compound & space group & case & functional & result & expt. \\
\hline
TcCl2F2 & P-421m, tetragonal & - & HSE06 & calculated min. direct gap 2.89 eV & - \\
Mg2CdAs2 & P3m1, trigonal & - & HSE06 & calculated min. direct gap 0.95 eV; crystal density 4.75 g/cm³ & - \\
TlCuFe2S4 & Cm, monoclinic & - & r2SCAN & calculated min. direct gap 1.16 eV & - \\
scandium oxybromide (ScOBr) & Pmmn, orthorhombic & - & HSE06 & calculated min. direct gap 4.90 eV & - \\
FePdTeO6 & P312, trigonal & - & r²SCAN+U & calculated min. direct gap 0.90 eV & - \\
RbLu2F7 & P-31c, trigonal & - & HSE06 & calculated min. direct gap 9.22 eV & - \\
stannite copper cadmium tin selenide & - & - & HSE06 & calculated min. direct gap 0.61 eV & band gap 0.89 eV (tetragonal) \\
AgTa(BO3)2 & R-3, rhombohedral & - & HSE06 & calculated min. direct gap 4.91 eV; crystal density 5.84 g/cm³; formation energy ΔEcp relative to the most competing phases 30 meV atom⁻¹ & - \\
P6S19 & P1, triclinic & - & r²SCAN+D4 & calculated min. direct gap 1.96 eV & - \\
ordered Cs0.5Na0.5ClO4 & R3m, rhombohedral & - & HSE06 & calculated min. direct gap 7.48 eV; crystal density 2.79 g/cm³; formation energy ΔEcp relative to the most competing phases 94 meV atom⁻¹ & - \\
ordered LiMg0.5Cd0.5As & P-4m2, tetragonal & - & HSE06 & calculated min. direct gap 1.56 eV & - \\
Ni2ScRuO6 & R3 & - & r²SCAN+U & calculated min. direct gap 1.09 eV & - \\
bismuth bromide (BiBr3) & C2/m, monoclinic & - & HSE06 & calculated min. direct gap 3.49 eV & - \\
C4O2N4S2 & Pnnm & - & r²SCAN+D4 & calculated min. direct gap 2.71 eV & - \\
rhombohedral LaOF & R-3m & - & HSE06+D3 & calculated min. direct gap 5.88 eV; crystal density 6.22 g/cm³; formation energy ΔEcp relative to the most competing phases -55 meV atom⁻¹ & LaOF (CaF2 type, Fm-3m): density 6 g/cm³ (X-ray density from lattice constants, X-ray diffraction) \\
RbAgBr2 & R-3m, rhombohedral & no spin & r²SCAN+rVV10 & calculated min. direct gap 3.95 eV & - \\
AcSn2Br7 & P21/m, monoclinic & - & HSE06 & calculated min. direct gap 2.94 eV & - \\
Cu2PdBr4 & C2/m, monoclinic & - & r²SCAN+rVV10 & calculated min. direct gap 0.47 eV & - \\
NaAuF4 & P4/mcc & - & r2SCAN & calculated min. direct gap 2.57 eV & - \\
lithium hydroxide chloride (Li2(OH)Cl) & Pmma, orthorhombic & - & HSE06 & calculated min. direct gap 7.04 eV & - \\
lithium triborate (LiB3O5) & P1, triclinic & - & HSE06 & calculated min. direct gap 8.63 eV; crystal density 2.73 g/cm³; formation energy ΔEcp relative to the most competing phases 82 meV atom⁻¹ & LiB3O5 (Pna21): band gap 7.75 eV (298 K, direct), density 2.47 g/cm³ (single crystal, X-ray density, X-ray diffraction) \\
Sr2Sn & Fm-3m, cubic & - & HSE06 & calculated min. direct gap 0.91 eV & - \\
LiAlSiO4 & I-4, tetragonal & - & HSE06 & calculated min. direct gap 7.42 eV; crystal density 2.60 g/cm³; formation energy ΔEcp relative to the most competing phases 70 meV atom⁻¹ & LiAlSiO4 (low eucryptite, trigonal): density 2.67 g/cm³ (293 K) \\
lutetium molybdate (Lu2Mo3O12) & P-4, tetragonal & - & HSE06 & calculated min. direct gap 4.11 eV & - \\